Calculated properties

Q: What does r2SCAN+U+rVV10 give for nickelboussingaultite ((NH4)2Ni(SO4)2·6H2O)?
A: The magnetisation μ_0M is 0.072 T.